transition-state theory on r²SCAN+rVV10 (no better than guessing on published processes) predicts that the initial uptake of bis(ethylbenzene)molybdenum after the inhibitor butylphosphonic acid (100 Pa; a layer with a one-molecule gap in each cell wherever it stays) on bare TiN(100) vs. amorphous Al2O3 (7.2 OH nm⁻²) (partial pressure of the precursor: 10 Pa) (remark: this method missed its lab check on sticking probabilities; first steps on ideal surfaces, not a film's selectivity; one patch of a glass that a learned potential made; the slab has a lower form; this approach missed its lab check on selectivity; uptake on TiN(100) may be too low) has a decades of uptake selectivity, TiN(100) over Al2O3, at 150 °C of -9.1.